monoclinic zirconium dioxide, pair made of a native O interstitial and a Ge substitutional on Zr (O_i–Ge_Zr), defect charge +2, O site with CN = 3, C1 point symmetry | r2SCAN | oxygen–oxygen bond distance (shortest in the defect centre) 1.474 Å | d(O–O), 2nd shortest at the defect 1.488 Å | total magnetic moment (spin contribution) 0 μB